First-principles data

Task: estimate the DFT (PBEsol) result for the (112) surface of ScFe in I4/mcm.
Answer: work function φ 3.50 eV